{"formula": "Ge-doped rutile TiO2 (1 Ge replacing Ti in 16 formula units)", "case": "stress-free, space group Fmmm, the ideal rutile cell's axes a ≤ b", "xc": "DFT (LDA)", "remark": "the same calculation in r2SCAN+rVV10 missed its lab check; undoped rutile TiO2 comes out much too soft", "soft-mode frequency along a [cm-1]": 93, "soft-mode frequency along b [cm-1]": 93, "soft-mode frequency along c [cm-1]": 84, "soft-mode share of the ionic permittivity along a": 0.12, "soft-mode share of the ionic permittivity along b": 0.12, "soft-mode share of the ionic permittivity along c": 0.14}
{"formula": "perovskite SrTiO3 with 4 Ca for Sr in 8 formula units", "case": "one quasi-random cell, (001) film at +3% biaxial strain, space group Pm, pseudocubic axes a ≤ b", "xc": "r²SCAN+rVV10", "remark": "this method missed its lab check; the perovskite cell's tilts and polarity may come from its cation order; for one orientation of the dopants; the cell is polar, so this may be a frozen ferroelectric's response; r2SCAN+rVV10 missed a lab check of how strain shifts anatase's soft mode; omits the quantum motion that keeps real SrTiO3 non-polar", "soft-mode frequency along a [cm-1]": 169, "soft-mode frequency along b [cm-1]": 72, "soft-mode frequency along c [cm-1]": 258, "soft-mode share of the ionic permittivity along a": 0.13, "soft-mode share of the ionic permittivity along b": 0.36, "soft-mode share of the ionic permittivity along c": 0.46}
{"formula": "Ruddlesden-Popper Ba3Zr2O7", "case": "(001) film at 0% biaxial strain, space group I4/mmm, the ideal Ruddlesden-Popper cell's axes a ≤ b", "xc": "r²SCAN+rVV10", "remark": "this method missed its lab check; functionals give different space groups; r2SCAN+rVV10 missed a lab check of how strain shifts anatase's soft mode", "soft-mode frequency along a [cm-1]": 111, "soft-mode frequency along b [cm-1]": 111, "soft-mode frequency along c [cm-1]": 145, "soft-mode share of the ionic permittivity along a": 0.30, "soft-mode share of the ionic permittivity along b": 0.30, "soft-mode share of the ionic permittivity along c": 0.39}
{"formula": "anatase TiO2 with 4 interstitial H and 1 Ti vacancy in 16 formula units", "case": "space group P-4, lowest-energy configuration sampled, fully relaxed at zero pressure, a ≤ b in the parent anatase frame", "xc": "DFT (LDA)", "remark": "the same calculation in r2SCAN+rVV10 missed its lab check", "soft-mode frequency along a [cm-1]": 231, "soft-mode frequency along b [cm-1]": 231, "soft-mode frequency along c [cm-1]": 256, "soft-mode share of the ionic permittivity along a": 0.22, "soft-mode share of the ionic permittivity along b": 0.22, "soft-mode share of the ionic permittivity along c": 0.12}